Calculated properties

monoclinic ZnNi₈Co₂ in C2/m, (100) slab, 18.2 Å thick film by HISS (remark: doubtful: it includes the strain energy of another functional's geometry) => surface formation energy -0.21 J/m^2
LaYAg2 in Fm-3m, (110) surface, 13.0 Å film by SOGGA (remark: doubtful: it includes the strain energy of another functional's geometry) => surface formation energy 1.01 J/m^2